the aqueous cleavage of the Zr-O bond of Zr(OH)3-OZr(OH)3 (a cluster model of ZrO2) by OH⁻, 3 further explicit waters, etchant at 1 mol/L, hydrolysis | ωB97M-V/SMD//B3LYP-D4 (remark: this method missed its lab check; includes the metal's uptake of water; the metal may hold too few waters; forms with a further bridge, which can be much lower, were left out) | TS electronic energy relative to free reactants (Zr-O bond breaking): -155.7 kJ mol⁻¹